Calculated properties

r²SCAN predicts that Ba3MgIr2O9 [P63/mmc] (remark: the crystal is unstable) has a reaction energy for O2 evolution of 2.70 eV per molecule.
r²SCAN gives MgIrO4 [P2_1/c] (remark: the crystal is unstable) a reaction energy for O2 evolution of -1.21 eV per molecule.
r2SCAN+U gives YTiNbO6 [P2_1/c] (remark: the crystal is unstable) a reaction energy for O2 evolution of 7.43 eV per molecule.
r²SCAN predicts that Ba2NiReO6 [Fm-3m] (species: O2) has a reaction energy for O2 evolution of 5.47 eV per molecule and a first-step weight loss due to O2 release of 4.3 %.
r²SCAN predicts that LiLa2IrO6 [P21/c] has a reaction energy for O2 evolution of 3.58 eV per molecule and a first-step weight loss due to O2 release of 7.0 %.
r²SCAN predicts that CuNi2O4 [C2/m] (remark: the crystal is unstable) has a reaction energy for O2 evolution of -1.80 eV per molecule.
r2SCAN+U predicts that monoclinic V2O3 (species: O2) has a reaction energy for O2 evolution of 7.92 eV per molecule and a first-step weight loss due to O2 release of 3.6 %.
HSE06 predicts that Ag2ZnSiO4 [Pc] (remark: the crystal is unstable) has a reaction energy for O2 evolution of 0.19 eV per molecule.
r²SCAN predicts that ZnCr2O4 [Fd-3m] (species: O2) has a reaction energy for O2 evolution of 7.54 eV per molecule and a first-step weight loss due to O2 release of 6.9 %.
r²SCAN gives Sr2GaIrO6 [C2/m] (remark: the crystal is unstable) a reaction energy for O2 evolution of 1.12 eV per molecule.
r²SCAN gives orthorhombic Cd2SnO4 a reaction energy for O2 evolution of 5.24 eV per molecule and a first-step weight loss due to O2 release of 7.9 %.
r²SCAN predicts that Nd2MnGaO6 [P2_1/c] (remark: the crystal is unstable) has a reaction energy for O2 evolution of 7.06 eV per molecule.
HSE06 gives LN-type ZnSnO3 (remark: the crystal is unstable) a reaction energy for O2 evolution of 4.84 eV per molecule.
r2SCAN+U gives Rb2Ti4O9 [C2/m] a reaction energy for O2 evolution of 9.00 eV per molecule and a first-step weight loss due to O2 release of 2.4 %.
r²SCAN predicts that Sr2ScIrO6 [C2/m] has a reaction energy for O2 evolution of 3.71 eV per molecule and a first-step weight loss due to O2 release of 5.0 %.
r²SCAN predicts that Li4CuAl3O8 [R-3m] (species: O2) has a reaction energy for O2 evolution of 2.25 eV per molecule and a first-step weight loss due to O2 release of 4.3 %.
r²SCAN predicts that Bi2O2Te [I4/mmm] (species: O2) has a reaction energy for O2 evolution of 4.30 eV per molecule and a first-step weight loss due to O2 release of 5.5 %.
r²SCAN gives Mg2IrO4 [C222_1] (remark: the crystal is unstable) a reaction energy for O2 evolution of 2.32 eV per molecule.